Calculated properties

[PET-OMAD-S (machine-learned potential)] Sc6RuTeSe in P-6, No. 174: transverse speed of sound in a polycrystal = 2.490 km/s, elastic Debye temperature = 303.9 K
[HISS] Zr4N3 in P-1, No. 2, substitutional titanium impurity at the zirconium site (5-fold site), 1 in 16: density of states within about 0.4 eV of the Fermi level = 0.308 states/eV per atom